Calculated properties

## triclinic AgHgI2 (silver mercury iodide) (P-1, #2)
r2SCAN+rVV10 results
4d-projected electron count per Ag site in the occupied bands: 9.9
VBM-referenced center of mass of the occupied Ag 4d partial DOS: -3.17 eV
5d-projected electron count per Hg site in the occupied bands: 9.9
VBM-referenced center of mass of the occupied Hg 5d partial DOS: -6.32 eV
5p-projected electron count per I site in the occupied bands: 5.5
VBM-referenced center of mass of the occupied I 5p partial DOS: -2.06 eV

## orthorhombic Hf-Cu-Al compound Hf2CuAl (Amm2, #38)
DFT (r2SCAN) results
5d-projected electron count per Hf site in the occupied bands: 3.1
Hf 5d-band center vs. EF (occupied states): -1.76 eV
3d-projected electron count per Cu site in the occupied bands: 9.6
Cu 3d-band center vs. EF (occupied states): -3.45 eV
3p-projected electron count per Al site in the occupied bands: 2.5
Al 3p-band center vs. EF (occupied states): -2.61 eV